{"formula": "Pb3CGe2", "sg": "P3m1", "xc": "DFT-LDA", "electronic density of states near the Fermi level (within about 0.2 eV) [states/eV per atom]": 0.284, "modulus of rigidity (Hill average) [GPa]": 29.93, "Young's modulus (Voigt–Reuss–Hill average) [GPa]": 76.39, "single-crystal elastic constant C11 [GPa]": 98.64, "single-crystal elastic constant C12 [GPa]": 38.56, "single-crystal elastic constant C13 [GPa]": 30.58}
{"formula": "Li4NbO4", "sg": "I4/m", "case": "+3% biaxial strain in the (001) plane", "xc": "DFT (PBE)", "electronic density of states near the Fermi level (within about 0.2 eV) [states/eV per atom]": 0.029}
{"formula": "rhombohedral NiCo₃Si₄", "sg": "R3", "case": "pressure: 6 GPa", "xc": "r2SCAN meta-GGA", "electronic density of states near the Fermi level (within about 0.2 eV) [states/eV per atom]": 0.367}
{"formula": "trigonal ZrSiGe₂", "sg": "P3m1", "xc": "rSCAN", "electronic density of states near the Fermi level (within about 0.2 eV) [states/eV per atom]": 0.262, "average Fermi velocity [10⁵ m/s]": 2.239}
{"formula": "monoclinic Ni₃PtGeSi₃", "sg": "Pm", "xc": "WC", "electronic density of states near the Fermi level (within about 0.2 eV) [states/eV per atom]": 0.286}
{"formula": "ReSeTe", "sg": "R3m", "xc": "DFT-LDA", "electronic density of states near the Fermi level (within about 0.2 eV) [states/eV per atom]": 0.771, "average Fermi velocity [10⁵ m/s]": 3.240}
{"formula": "tetragonal Zn₂SrGe₂", "sg": "I4/mmm", "xc": "DFT (PBE)", "electronic density of states near the Fermi level (within about 0.2 eV) [states/eV per atom]": 0.241}
{"formula": "trigonal WVCO", "sg": "P3m1", "xc": "DFT (PBEsol)", "electronic density of states near the Fermi level (within about 0.2 eV) [states/eV per atom]": 0.877, "average Fermi velocity [10⁵ m/s]": 1.887}
{"formula": "orthorhombic Pt₂LaGeSi", "sg": "Pmm2", "xc": "r2SCAN meta-GGA", "electronic density of states near the Fermi level (within about 0.2 eV) [states/eV per atom]": 0.470}
{"formula": "cubic PtNi₃", "sg": "Pm3̄m", "case": "in the unit cell of Ni₃Fe", "xc": "DFT (PBEsol)", "electronic density of states near the Fermi level (within about 0.2 eV) [states/eV per atom]": 1.528, "modulus of rigidity (Hill average) [GPa]": 143.6, "Young's modulus (Voigt–Reuss–Hill average) [GPa]": 381.5, "single-crystal elastic constant C11 [GPa]": 484.0, "single-crystal elastic constant C12 [GPa]": 314.7, "single-crystal elastic constant C44 [GPa]": 204.5}
{"formula": "SnCuO2", "sg": "P4mm", "xc": "SCAN", "electronic density of states near the Fermi level (within about 0.2 eV) [states/eV per atom]": 0.373, "average Fermi velocity [10⁵ m/s]": 3.787}
{"formula": "Au3Ag2In2Sn3", "sg": "Pm", "xc": "DFT (PBEsol)", "electronic density of states near the Fermi level (within about 0.2 eV) [states/eV per atom]": 0.383}
{"formula": "rhombohedral Sb", "sg": "R-3m", "case": "-1.5% biaxial strain in the (0001) plane, other dimensions held", "xc": "LDA+SOC", "remark": "doubtful", "electronic density of states near the Fermi level (within about 0.2 eV) [states/eV per atom]": 0.098}
{"formula": "cubic SnNiCuAg", "sg": "F4̄3m", "xc": "r2SCAN meta-GGA", "electronic density of states near the Fermi level (within about 0.2 eV) [states/eV per atom]": 0.366, "average Fermi velocity [10⁵ m/s]": 9.051}
{"formula": "SrAl2SnO6", "sg": "P4/mmm", "xc": "DFT (PBE)", "electronic density of states near the Fermi level (within about 0.2 eV) [states/eV per atom]": 0.233}
{"formula": "cubic AgScO₃", "sg": "Pm3̄m", "xc": "LAK", "remark": "doubtful", "electronic density of states near the Fermi level (within about 0.2 eV) [states/eV per atom]": 0.283}